Calculations on gaseous Au(PMe3) (name: (trimethylphosphine)gold) with ωB97X-D3(BJ) yield a Hirshfeld charge on the Au atom of -0.26 e, a Hirshfeld charge on the trimethylphosphine ligand of 0.26 e, a Hirshfeld spin population on the Au atom of 0.82 and a Hirshfeld spin population on the trimethylphosphine ligand of 0.18.
Calculations on gaseous SnMe(NH2)2⁺ (singlet, cation of: diamido(methyl)tin) with ωB97X-D3(BJ) yield a zero-point energy of 2.391 eV.
With scalar-relativistic ωB97M-V, we obtain for the Al–Ir pair (neutral atoms, isolated) (lowest electronic state found, relative to the separate atoms) (remark: not checked against measurements; lacks spin-orbit coupling, which matters here) an interaction energy (1.5 Å apart) of 8.874 eV, an interaction energy (1.6 Å apart) of 4.284 eV, an interaction energy (1.8 Å apart) of -0.843 eV and an interaction energy (2 Å apart) of -2.810 eV.
Calculations on a surface O atom (bonded to 2 H and Hf; donating an H bond to O; 1.2 Å below the adsorbate-free surface's top heavy atom) beside reacted Si(nPr)Cl3 (split into C3H7Cl2Si (on O) and Cl (on Hf)) on a-HfO₂ functionalized with OH at 6.7 groups/nm² (coverage 0.84 per nm²) with r2SCAN+rVV10 (remark: one small patch, and a learned potential made the glass; other products may be lower) yield a shortest bond length O-H of 0.96 Å, a longest bond length O-H of 1.03 Å, a bond length O-Hf of 2.17 Å and a hydrogen-bond length from H to its acceptor (donated to O) of 1.50 Å.
With r2SCAN+rVV10, we obtain for a Zr atom (bonded to 4 I, and to 3 Cu of the surface) of intact adsorbed ZrI4 on bare Cu(111) (coverage 1.14 per nm²) a shortest bond length Zr-I of 2.87 Å, a longest bond length Zr-I of 2.94 Å, a shortest bond length Zr-Cu (to the surface) of 2.40 Å, a longest bond length Zr-Cu (to the surface) of 3.23 Å and a height above the adsorbate-free surface's top heavy atom of 2.2 Å.
Calculations on the gas-phase dissociation SiFBrI → SiFBr + I with B2GP-PLYP-D3(BJ)//ωB97X-D3(BJ) (remark: not checked against measurements) yield a bond dissociation energy at 0 K of 1.37 eV.
Calculations on the aqueous cleavage of the Si-O bond of Si(CH=CH2)(OH)2-OSiH3 (a cluster model of a low-k film or a silane's monolayer) by H3PO4 (3 further explicit waters, etchant at 1 mol/L, associative path) with r2SCAN-D4/SMD//B3LYP-D4 (remark: this method missed its lab check; the change with temperature is unreliable) yield a log10 of the Eyring rate per bond in s⁻¹ (80 °C, 1 mol/L of etchant) of 0.3 and a log10 of the Eyring rate per bond in s⁻¹ (160 °C, 1 mol/L of etchant) of 0.4.
Calculations on CH3C(CH2)C(CH3)CH3 adsorbed on Ru(0001) with rev-vdW-DF2 yield a net Bader charge on the adsorbate of -0.25 e, a work function change on adsorption (one adsorbate per 1.02 nm²) of -1.09 eV and a highest harmonic wavenumber of the adsorbate of 3080 cm-1.
Calculations on the reaction SiCl4 → SiCl3* + Cl* on clean Si(100)-p(2×2) with buckled dimers (1.18 nm² cell, gas at 10 Pa) with transition-state theory on optB88-vdW//r2SCAN+rVV10 (remark: r2SCAN+rVV10 missed its lab check on sticking probabilities; a by-product's leaving isn't counted; a lower path may exist; the path was followed in a higher electronic state; with estimated vibrations) yield a log10 of the net rate per site in s⁻¹, ignoring competing reactions (150 °C) of 2.3, a log10 of the net rate per site in s⁻¹, ignoring competing reactions (250 °C) of 2.0, a log10 of the net rate per site in s⁻¹, ignoring competing reactions (350 °C) of 1.9 and a log10 of the net rate per site in s⁻¹, ignoring competing reactions (450 °C) of 1.8.
With ωB97M-V/SMD//B3LYP-D4 with 12 explicit outer waters, we obtain for the aqueous equilibrium [FeCl3(H2O)3]⁻ ⇌ [FeCl3(OH)]²⁻ + 2 H2O + H⁺ (remark: this method missed its lab check; the method's mean absolute error on like measurements is 1.6 log units) a pKa at 25 °C of 12.8 and a standard Gibbs energy of reaction at 25 °C of 73.0 kJ/mol.
With RPBE//rev-vdW-DF2, we obtain for the reaction SiN* → N* + Si* on Si-terminated NiSi₂(111) (remark: not checked against measurements) a reaction energy (each species adsorbed separately) of 0.56 eV.
Calculations on the gas-phase dissociative electron attachment e⁻ + SiCl3(NHtBu) → SiCl2(NHtBu)⁻ + Cl with ωB97M-V//ωB97X-D3(BJ) (remark: not checked against measurements) yield a thermochemical threshold energy at 0 K of 2.50 eV.
With r2SCAN+rVV10//rev-vdW-DF2, we obtain for SiH3OH adsorbed on Ru/Si-terminated CsCl-type RuSi(110) (remark: the same calculation in rev-vdW-DF2 missed its lab check on binding energies) a harmonic free energy of adsorption at 10 Pa (200 °C) of -0.74 eV, a harmonic free energy of adsorption at 10 Pa (300 °C) of -0.48 eV and a harmonic free energy of adsorption at 10 Pa (400 °C) of -0.22 eV.
Calculations on an O atom (bonded to 2 Ga; to 2 Ga and 1 Zn without the defect; 2.98 Å from the defect) at interstitial H (charge -1; as a hydroxyl; nearest metals Zn at 2.6 Å, Ga at 2.7 Å, In at 2.7 Å, Zn at 2.8 Å and Ga at 2.8 Å) in amorphous InGaZnO₄ (a-InGaZnO₄) with LAK on r2SCAN geometries (remark: such values missed their lab check; a learned potential made the glass; metals trap two of the electrons, and in HSE06 such forms are almost never as stable as charge +1) yield a quadrupole coupling C_Q of ¹⁷O of -6.48 MHz.
Calculations on a polycrystalline gold line, fcc, with a 2 nm non-conducting liner (trench twice as deep as wide, 295 K, diffuse walls, grains as long as the conductor is wide) with PBEsol + a Boltzmann-Landauer line model (remark: not checked against measurements; some of the line model's inputs missed their lab checks; the grain boundaries' resistance may not be converged; the grain boundaries' resistance may depend on the cell) yield a resistance per length (10 nm wide trench) of 1420 Ω/μm, a resistance per length (15 nm wide trench) of 317 Ω/μm, a resistance per length (20 nm wide trench) of 124 Ω/μm and a resistance per length (50 nm wide trench) of 9.18 Ω/μm.
With r2SCAN ΔSCF on r2SCAN+rVV10 geometries, we obtain for an O atom (in C3H9OSi; bonded to C and Si; accepting an H bond from O) of the adsorbed product of the step O-SiMe3* + H2O2 → O-SiMe2(OMe)* + H2O (earlier: SiMe3(NMe2) binds at O-H and loses NMe2 as HNMe2) on (101) face of alpha-cristobalite SiO₂ carrying 4.9 hydroxyls per square nanometre as single silanols (coverage 0.61 per nm²) (remark: its lab check passed, but had no case like this; the product may have lower forms) a core-level O 1s binding energy (from the vacuum level of the adsorbate-free surface, calibrated to one measured line) of 538.19 eV, a core-level O 1s binding-energy shift (relative to the substrate's own line) of 0.22 eV, an initial-state part of the O 1s shift (relative to the substrate's own line) of 0.14 eV and a final-state (screening) part of the O 1s shift (relative to the substrate's own line) of 0.08 eV.
With r2SCAN+rVV10, we obtain for a surface Al atom (bonded to 5 O, and to Br of the adsorbate; 2.0 Å below the adsorbate-free surface's top heavy atom) beside intact adsorbed HfBr4 on a-Al₂O₃ functionalized with OH at 7.2 groups/nm² (coverage 0.90 per nm²) (remark: one small patch, and a learned potential made the glass; the surface is metastable, as it has a lower form; a bond of the surface opens) a shortest bond length Al-O of 1.84 Å, a longest bond length Al-O of 2.05 Å and a bond length Al-Br (to the adsorbate) of 2.55 Å.
With RPBE//r2SCAN+rVV10, we obtain for the reaction Si2H6(g) + H* → SiH3* + SiH4(g) (exchange with a surface group; the molecule's Si atom gives one of its own H atoms to the leaving group, and takes the surface's) at a surface Ge atom on H-terminated Ge(111) (1.25 nm² cell) (remark: not checked against measurements) an adsorption energy before reaction (negative if bound) of 0.19 eV, a reaction energy (from the separated reactants to the separated products) of -0.19 eV, a reaction energy (from the separated reactants to the adsorbed products, before desorption) of -0.10 eV and a desorption energy of the gaseous product of -0.10 eV.
With RPBE//r2SCAN+rVV10, we obtain for the etch step CF3I(g) → CF3 (on 1 O and 2 Sr) + I (on 2 Sr) (CF3I breaking its C-I bond) on bare SrO-terminated tetragonal SrTiO₃(001) (1.21 nm² cell) (remark: not checked against measurements) an adsorption energy before reaction (negative if bound) of -0.52 eV and a reaction energy (from the separated reactants to the product) of -3.11 eV.
Calculations on amorphous Rh65Al35 (melt-quenched) with DFT-PBEsol (remark: a learned potential made the glass) yield a typical distance from Al to the nearest Al of 2.82 Å, a typical distance from Al to the nearest Rh of 2.44 Å and a typical distance from Rh to the nearest Rh of 2.62 Å.
With r2SCAN with semicore states, we obtain for an O atom (bonded to 2 Ga and 1 Zn at 1.84 to 1.97 Å) (the higher in coupling of 2 such) in a-InGaZnO (In:Ga:Zn = 1:3:2) (defect-free, quenched sample 3) (remark: such values missed their lab check; a learned potential made the glass) a quadrupole coupling C_Q of ¹⁷O of 4.43 MHz.
With PBEsol on HSE06 geometries, we obtain for a nearest-neighbor Al_Ga–Nᵢ pair in wurtzite GaN (charge 0, spin 1/2, about C1 symmetry, nucleus: N with 1 N at 1.36 Å, 1 Al at 1.85 Å and 1 Ga at 1.86 Å, part of the defect and with the most spin) an isotropic ¹⁴N hyperfine coupling a of 13.4 MHz, an axial ¹⁴N hyperfine coupling b (A∥ = a + 2b) of 26.1 MHz, a quadrupole coupling eQVzz/h of ¹⁴N of -3.79 MHz and a net spin on the atom (in its Voronoi cell) of 0.505 electrons.
With DFT-HSE06, we obtain for an O vacancy near the interface of amorphous SiO2 on amorphous InGaZnO4 (2.2 Å into the amorphous InGaZnO4 from interface 1, total charge 0, reaction: the O vacancy + H2 → 2 H on its cations) (remark: one path at one site in one model; may include a change elsewhere in the stack; not checked against measurements) a forward barrier of 0.71 eV, a reverse barrier of 0.76 eV and a reaction energy (final less initial state) of -0.06 eV.
Calculations on the a fault with a vector of about [0.6 -0.7 0.5], which began as the Ir-rich antiphase boundary on (2 1 0) with displacement vector 1/2[1 -1 1] in CsCl-type IrAl with DFT-r2SCAN (remark: it slid to another displacement vector as it relaxed) yield an excess volume per area (against the perfect crystal with as many atoms) of 0.32 Å, a shortest Al-Al distance of 2.75 Å, a shortest Al-Ir distance of 2.53 Å and a shortest Ir-Ir distance of 2.83 Å.
Calculations on CH₂NH₂ adsorbed at the (011) face of IrSi with Si termination (axis convention b < a < c) with rev-vdW-DF2 (remark: this method missed its lab check) yield a formation energy (against CH4(g), NH3(g) and H2(g)) of 0.23 eV.
With r2SCAN+rVV10, we obtain for wurtzite-structure AlN containing 8.33 at.% magnesium and 8.33 at.% zirconium relative to total cations ((0001) film at 0% biaxial strain, one quasi-random Al40Mg4Zr4N48 cell) a mean Born effective charge of N (perpendicular to c) of -2.61 e and a mean Born effective charge of N (along c) of -2.80 e.
Calculations on diamond-structure Si (Fd-3m) in which Sn replaces 1.56% of the atoms (N_Sn = 7.7×10²⁰ cm⁻³) (periodic array of neutral dopants, at the undoped r2SCAN lattice, no spin-orbit coupling) with LAK on r2SCAN geometries (remark: not checked against measurements) yield a shift of the valence band edge on doping (aligned at the host's cores) of 0.045 eV, a spectral weight kept by the valence band edge of 97 %, a share of the valence band edge on Sn of 5.0 %, a shift of the conduction band edge on doping (aligned at the host's cores) of 0.000 eV, a spectral weight kept by the conduction band edge of 99 % and a share of the conduction band edge on Sn of 2.1 %.
With DD-PBE0, we obtain for interstitial chlorine in amorphous gallium zinc oxide (Ga:Zn = 1:5) (at a site where it rests at charge -1 as a chloride ion, with Cl bonded to Zn at 2.36 Å, Zn at 2.60 Å, Zn at 2.82 Å, Fermi level at the conduction band minimum, against ½Cl2) (remark: a learned potential made the glass; not checked against measurements; one site in one model) a formation energy (charge -1) of -1.37 eV.
With rev-vdW-DF2, we obtain for the Cl-transfer step from adsorbed AlCl₃ to the Mo(321) surface, AlCl₃* → AlCl₂* + Cl* (remark: this method missed its lab check; it probably has a faster way to split) an activation barrier from the adsorbed reactant of 0.13 eV and an energy of the transition state relative to the gas-phase reactant of -3.39 eV.
With transition-state theory on optB88-vdW//r2SCAN+rVV10, we obtain for the reaction N-[C4H8O]* + Mo(NtBu)2(NMe2)2 → N-Mo(NtBu)2(NMe2)* + [C4H8O]NMe2* (Mo(NtBu)2(NMe2)2 = bis(tert-butylimido)bis(dimethylamido)molybdenum) at a full inhibitor layer of butanal (bound by butanal → C4H8O*; 0.9 per nm²) on a-Si₃N₄ with an areal density of 4.3 per nm² for NH₂ and 4.3 per nm² for NH (1.16 nm² cell, gas at 10 Pa) (remark: not checked against measurements; crowded by its periodic images; from a constrained structure, not a true saddle; its edge-sharing tetrahedra may be unusually reactive; one patch of a glass that a learned potential made; the slab has a lower form; with estimated vibrations) a log10 of the rate constant of the reaction from the adsorbed state in s⁻¹ (250 °C) of -39.1.
Calculations on the Y–Tl pair (neutral atoms, isolated) (lowest electronic state found, relative to the separate atoms) with scalar-relativistic MP2 (remark: not checked against measurements) yield an interaction energy (0.45 Å apart) of 5159.0 eV, an interaction energy (0.5 Å apart) of 3677.6 eV, an interaction energy (0.6 Å apart) of 2014.1 eV, an interaction energy (0.7 Å apart) of 1185.1 eV, an interaction energy (0.8 Å apart) of 715.6 eV and an interaction energy (0.9 Å apart) of 439.4 eV.
Calculations on cleavage fracture on (112̄0) planes in LiTaO₃ (R3c) (LiNbO3-type structure, a cut that shares one atomic plane's atoms between the two sides, with Li and Ta outermost on both sides) with HSE06 on r2SCAN geometries (remark: not checked against measurements; may depend on the slab's thickness; the slab may have begun to change phase, so it may depend on the thickness) yield a relaxed work of separation (both faces together, in the 1×1 cell) of 2.57 J/m².